Simulation summary

Within r2SCAN+rVV10, C2H6TeSBr4 (space group P-1) is found to have a magnetic moment of 0.00 Bohr magnetons per atom.
CaCo₂H₆ (space group Pmma, No. 51) was studied in r²SCAN, where its magnetic moment equals 0.00 Bohr magnetons per atom.
NiGeO₃ (space group R-3, No. 148) was studied in r2SCAN+U+rVV10, where its magnetic moment equals 0.00 Bohr magnetons per atom.
BaPdGe₃ (space group I4mm, No. 107) was studied in r²SCAN, where its magnetic moment equals 0.00 Bohr magnetons per atom.
BaAgP (space group P6₃/mmc, No. 194) was studied in r2SCAN+rVV10, where its magnetic moment equals 0.00 Bohr magnetons per atom.
Mn₃B₂ (space group P4/mbm, No. 127) was studied in r²SCAN, where its magnetic moment equals 1.12 Bohr magnetons per atom.
MgFeGaO₄ (space group P4₁22, No. 91) was studied in r2SCAN+U, where its magnetic moment equals 0.00 Bohr magnetons per atom.
Co₄Pd₃ (space group I4/mmm, No. 139) was studied in r²SCAN, where its magnetic moment equals 1.24 Bohr magnetons per atom.